HISS run on H_i near the interfaces of the HfO2/SiO2/Si(110) stack, 2.7 Å into the amorphous SiO2 from interface 3, the second interface of SiO2 with HfO2, bonded to 1 O at charge +1, bonded to 1 Hf at charge -1, Fermi level at the VBM of Si, against H2 molecules (remark: one site in one model; not checked against measurements) finished: formation energy (charge 0) = 2.27 eV
rev-vdW-DF2 run on gas-to-solid reaction forming one TaSi2(s) from TaI5(g) and 13/4 SiH2I2(g), with 5/4 SiI4(g) and 13/2 HI(g) as by-products (remark: this method missed its lab check, putting depositions too far uphill) finished: electronic reaction energy = 2.58 eV, reaction free energy with each gas at 1 bar (200 °C) = 0.42 eV, reaction free energy with each gas at 1 bar (300 °C) = 0.03 eV, reaction free energy with each gas at 1 bar (400 °C) = -0.36 eV
rev-vdW-DF2 on r2SCAN+rVV10 geometries run on free-standing graphene sheet with one Ar atom on it and a V6 pore (one missing hexagon) whose 6 edge atoms are replaced by N (remark: r2SCAN+rVV10 missed its lab check on the few such cases measured) finished: adsorption energy (in its physisorption well, negative if bound) = -0.136 eV
transition-state theory on r2SCAN+rVV10 run on clean TiN(100), reaction HfCl4 → HfCl3* + Cl* at a full inhibitor layer of pyridine (bound by pyridine → C5H4N* + ½ H2; 4.5 per nm²), 1.78 nm² surface unit cell, gas-phase pressure of 10 Pa (remark: not checked against measurements; from a constrained structure, not a true saddle; other bonds change too; the inhibitors move aside, over an unknown barrier; the product can fall back, so it assumes a further step that takes 1 s; the top may be a constrained point on the way into the layer; with estimated vibrations) finished: log10 of the net rate per site in s⁻¹, ignoring competing reactions (150 °C) = -13.6, log10 of the net rate per site in s⁻¹, ignoring competing reactions (250 °C) = -12.8, log10 of the net rate per site in s⁻¹, ignoring competing reactions (350 °C) = -12.8
DLPNO-CCSD(T)/CBS//B3LYP-D4 plus ωB97M-V/SMD solvation with no outer waters run on reaction [In(H2O)6]³⁺ + C4H2O4²⁻ ⇌ [In(C4H3O4)(OH)(H2O)4]⁺ + H2O in aqueous solution, ligand, in any protonation state: maleate (remark: the same calculation in ωB97M-V/SMD missed its lab check; the method's mean absolute error on like measurements is 9.5 log units) finished: log10 of the binding constant at 25 °C = 18.3
PBE0-D3(BJ)/SMD//B3LYP-D4 run on cleavage of the Si–Si bond in the Si cluster model Si(SiH3)3-SiH3 by HF in water, extra explicit waters: 3, etchant: 1 M, mechanism: direct (no adduct), path: alternative to the lowest found (remark: this method missed its lab check) finished: Gibbs energy barrier at 25 °C (largest rise from the reactants or any minimum reached first) = 154.1 kJ/mol
r2SCAN+rVV10 run on amorphous SiO2 surface with an OH density of 4.1 nm⁻², reaction O-H* + HfCp(OMe)3 → O-Hf(OMe)3* + CpH (HfCp(OMe)3 = (cyclopentadienyl)trimethoxohafnium), A = 1.45 nm² per cell (remark: not checked against measurements; one patch of a glass that a learned potential made; the reference surface relaxed to a lower form; the slab has a lower form) finished: reaction energy (from the separated reactants to the adsorbed products) = -1.71 eV, reaction energy (from the separated reactants to the separated products) = -0.88 eV, desorption energy of the gaseous product = 0.83 eV
r2SCAN+rVV10 run on Ce-doped m-HfO2 (P21/c), 12.5 cat% Ce, epitaxially strained to the (001) plane of the polar phase at +2% biaxial strain, in its own lowest-energy orientation, single Hf28Ce4O64 SQS finished: mean Born effective charge of Ce = 5.43 e, mean Born effective charge of Hf = 5.20 e, mean Born effective charge of O = -2.62 e
optB88-vdW//r2SCAN+rVV10 run on clean (100) surface of copper, reaction HfCl4 → HfCl3* + Cl* at a full inhibitor layer of aniline (bound by aniline → C6H6N* + ½ H2; 3.9 per nm²), less one molecule per cell,, A = 1.01 nm² per cell (remark: not checked against measurements) finished: transition-state energy (relative to the separated reactants) = -1.17 eV, activation barrier (from the adsorbed state) = 0.66 eV, shift of the transition-state energy by the inhibitor (inhibited less uninhibited surface, each at its best site) = -0.32 eV, reaction energy (from the separated reactants to the adsorbed products) = -1.23 eV
harmonic transition-state theory on r2SCAN+rVV10//rev-vdW-DF2 run on bond-breaking step that turns adsorbed CH3CCH2N(CH3)CH3 into adsorbed CH3CCHN(CH3)CH3 plus hydrogen adatom on Al/Ni-terminated NiAl(110) (remark: the same calculation in rev-vdW-DF2 missed its lab check on barriers) finished: log10 of the forward rate constant in s⁻¹ (200 °C) = 10.0, log10 of the forward rate constant in s⁻¹ (300 °C) = 10.6, log10 of the forward rate constant in s⁻¹ (400 °C) = 11.0, log10 of the backward rate constant in s⁻¹ (300 °C, per site at unit coverages) = 5.9
PBEsol ΔSCF on r2SCAN+rVV10 geometries run on fluorinated wurtzite ZnO(10-10), with 11.9 F per nm², surface Zn atom (bonded to 3 O, and to Cl of the adsorbate; 2.6 Å below the adsorbate-free surface's top heavy atom) beside reacted MoO2Cl2 (split into ClMoO2 (on F, O and Zn) and Cl (on Zn)), coverage = 0.75/nm2 (remark: its lab check passed, but had no case like this; the surface is metastable, as it has a lower form; other products may be lower) finished: core-level Zn 2p3/2 binding-energy shift (relative to the substrate's own line) = 0.20 eV
HSE06 (relaxed in HSE06) run on oxygen interstitial (O_i) in low-density amorphous InGaZnO4, density 4.75 g/cc, at a site where it rests at charge 0 as a peroxide ion, with O bonded to Ga at 1.84 Å, and O bonded to Zn at 1.90 Å, In at 2.18 Å, Fermi level at the conduction band minimum, against ½O2 (remark: a learned potential made the glass; not checked against measurements, and a related check on crystals missed; one site in one model) finished: formation energy (charge 0) = 0.71 eV, formation energy (charge -1) = 0.14 eV, formation energy (charge -2) = -1.21 eV
B3LYP-D4/C-PCM with no outer waters run on [Cu(CHN4)(H2O)2](aq), T-shaped, singlet, ligand bound by 1 ring N; ligand, in any protonation state: tetrazolate (remark: a structure keeps a stray imaginary mode) finished: highest harmonic wavenumber = 3813 cm-1
r2SCAN-D4//PBE0-D3(BJ) run on gas-phase reaction ScF3 + NH3 → ScF2(NH2) + HF (remark: not checked against measurements) finished: reaction enthalpy at 298 K = 119.3 kJ/mol
RPBE//rev-vdW-DF2 run on reaction WBr2* + H* → WBr* + HBr* on Si-terminated tetragonal WSi2(112) (remark: this method puts whole depositions too far uphill) finished: reaction energy (each species adsorbed separately) = 1.43 eV
r2SCAN run on diamond cubic silicon, Ti(i), lowest-energy configuration for each charge state finished: isotropic principal value of the elastic dipole (positive if it expands the crystal) (charge +1, Fermi level at the valence band top) = 5.3 eV
r2SCAN+rVV10 run on freestanding HfO2 membrane with (-111) faces and 5 cation layers, derived from the monoclinic P21/c polymorph, under +3% biaxial strain, clean surfaces (remark: not checked against measurements; the k-mesh can miss a band edge) finished: electron affinity (from the bulk band edge, mean of both faces) = 2.47 eV
r2SCAN run on amorphous indium gallium zinc oxide with an atomic ratio of In:Ga:Zn = 3:1:1, O atom (bonded to 3 In; 3.33 Å from the defect) at interstitial H (charge -1; as H on metal; nearest metals Zn at 1.7 Å, In at 1.9 Å, In at 3.0 Å, In at 3.3 Å and Ga at 3.4 Å) (remark: such values missed their lab check; a learned potential made the glass; usually not the lowest form at this charge) finished: quadrupole coupling C_Q of ¹⁷O = 5.70 MHz, field-gradient asymmetry η = 0.32
PBEsol run on In-substituted polar orthorhombic ZrO2 with In on 12.5% of cation sites and 3.12% of the O sites vacant to compensate it, unstressed, disorder represented by a single Zr28In4O62 quasirandom cell (remark: not checked against measurements) finished: lattice constant a = 5.257 Å, lattice constant b = 5.072 Å, lattice constant c = 5.098 Å
r2SCAN+rVV10 run on tetragonal (P42/nmc) ZrO2:Sc with Sc at a cation-site fraction of 6.25% and compensating V_O at an O-site fraction of 1.56%, unstressed, disorder represented by a single Zr30Sc2O63 quasirandom cell (remark: not checked against measurements) finished: theoretical band gap (counting any defect levels) = 4.46 eV
optB88-vdW//rev-vdW-DF2 run on the reaction Mo(CH3NCH2)(N(CH3)2)3* → Mo(N(CH3)2)3* + CH3NCH2* on Si-terminated Mo3Si(110) (remark: the same calculation in rev-vdW-DF2 missed its lab check) finished: activation barrier from the adsorbed reactant = 0.23 eV
ωB97X-D3(BJ) run on gaseous C2F3Cl, name: chlorotrifluoroethylene finished: least positive Hirshfeld charge on one F atom = -0.06 e, most positive Hirshfeld charge on one F atom = -0.04 e, least positive Hirshfeld charge on one C atom = 0.01 e, most positive Hirshfeld charge on one C atom = 0.11 e, Hirshfeld charge on the Cl atom = 0.03 e
PBE0-D3(BJ)//ωB97X-D3(BJ) run on dissociative electron attachment to gas-phase TiCl3(NH2) yielding Cl⁻ and TiCl2(NH2) (remark: not checked against measurements) finished: thermochemical threshold energy at 0 K = 0.43 eV
r2SCAN+rVV10//rev-vdW-DF2 run on surface reaction HCOO_ads → CO2_ads + H_ads on single-crystal Mo(321) (remark: not checked against measurements) finished: reaction energy (each species adsorbed separately) = -0.53 eV
r2SCAN ΔSCF run on amorphous indium gallium zinc oxide with an atomic ratio of In:Ga:Zn = 3:2:1, O atom (neighbours Ga at 1.89 Å (which has 3 O), Zn at 1.93 Å (4 O), In at 2.11 Å (5 O); 3.18 Å from the defect) at an O vacancy (charge 0; the missing O was bonded to 2 In, 1 Ga and 1 Zn; nearest metals Zn at 1.7 Å, Ga at 1.7 Å, In at 2.6 Å, In at 3.0 Å and In at 3.7 Å) (remark: not checked against measurements; a learned potential made the glass) finished: core-level O 1s binding-energy shift (relative to its element's mean in the defect-free film) = -0.57 eV
RPBE on r2SCAN+rVV10 geometries run on polar Pca2_1 Hf0.5Zr0.5O2(001) slab between the (110) faces of two molybdenum electrodes shorted together, 8 cation planes thick, ordered alloy, bcc Mo strained to fit the film, abrupt single-domain model, polarization counted from cubic fluorite, with W in place of all the outermost cations and 1 O added for each outermost cation at its top interface, polarized toward the top interface (remark: not checked against measurements) finished: shift of the top interface's electron barrier from the stoichiometric interface's = -0.03 eV
B2GP-PLYP-D3(BJ)//ωB97X-D3(BJ) run on the gas-phase dissociation GaMeF → GaF + CH3 (remark: not checked against measurements) finished: bond dissociation energy at 0 K = 0.70 eV
ωB97M-V//ωB97X-D3(BJ) run on the gas-phase dissociative electron attachment e⁻ + NHCl2 → NHCl + Cl⁻ (remark: not checked against measurements) finished: thermochemical threshold energy at 0 K = -1.56 eV
rev-vdW-DF2 run on the reaction CCC* → C2* + C* on Si-terminated CoSi2(111) (remark: not checked against measurements; the surface itself rearranges) finished: reaction energy (each species adsorbed separately) = 0.55 eV
ωB97M-V//ωB97X-D3(BJ) run on NH2⁻ formation from gaseous TaF(NH2) by electron-induced ion-pair dissociation, leaving TaF⁺ (remark: not checked against measurements; a ground state's spin is unsure) finished: thermochemical threshold energy at 0 K = 11.57 eV
RPBE on r2SCAN+rVV10 geometries run on Pt(001)/P4mm-PbTiO3(001)/Pt(001) junction in short circuit, 17 cation planes thick, ending in PbO, fcc Pt strained to fit the film, abrupt single-domain model, with La in place of all the outermost cations at its top interface (remark: not checked against measurements; carriers spilled into the film in r2SCAN+rVV10, so barriers and fields reflect a pinned band edge, not the interface; a band edge is near the Fermi level in r2SCAN+rVV10, so carriers may spill into the film; such voltages were far off in lab checks, mostly with the wrong sign) finished: built-in voltage (top electron barrier minus bottom, at zero displacement field) = -0.48 V
LAK on r2SCAN geometries run on gallium zinc oxide (amorphous, 1 Ga per 5 Zn), Zn atom (neighbours O at 1.94, 1.96 and 1.98 Å; nearest metal Ga at 2.80 Å; 1.84 Å from the defect) at an O vacancy (charge +1; the missing O was bonded to 1 Ga and 3 Zn; nearest metals Ga at 1.7 Å, Zn at 1.8 Å, Zn at 2.8 Å, Zn at 2.8 Å and Zn at 3.1 Å) (remark: not checked against measurements; a learned potential made the glass; the isotropic part lacks core polarization; this form is never the stable one in HSE06) finished: isotropic ⁶⁷Zn hyperfine coupling = 93.0 MHz, principal ⁶⁷Zn hyperfine value (smallest in size) = 80.0 MHz, principal ⁶⁷Zn hyperfine value (middle in size) = 85.0 MHz, principal ⁶⁷Zn hyperfine value (largest in size) = 113 MHz